formula, symmetry, theory, isotropic aggregate VP [km/s], shear sound speed (polycrystalline) [km/s], Debye characteristic temperature from elastic data [K]
Ga3Al3As2P4, Cm, GFN1-xTB (tight binding), 5.547, 3.120, 368.4
Al6SbAs4P, Cm, PBEsol, 5.741, 3.189, 370.0